Calculated properties

r2SCAN ΔSCF on r2SCAN+rVV10 geometries gives a surface Zn atom (bonded to 4 O; 1.3 Å below the adsorbate-free surface's top heavy atom; Zn-O 1.95 to 2.03 Å) beside the adsorbed product of the step OH* + AcOH → OAc* + H2O on hydroxyl-covered wurtzite-type ZnO(0001) bearing 5.6 bridge-bonded OH groups per square nanometer (adsorbed at an areal density of 0.92/nm²) (remark: the slab has an unscreened polarization field; the slab's own field lowers the top's lines by roughly 0.2 eV against the substrate's; the product may have lower forms) a core-level Zn 2p3/2 binding-energy shift (relative to the substrate's own line) of 0.27 eV and an initial-state part of the Zn 2p3/2 shift (relative to the substrate's own line) of 0.08 eV.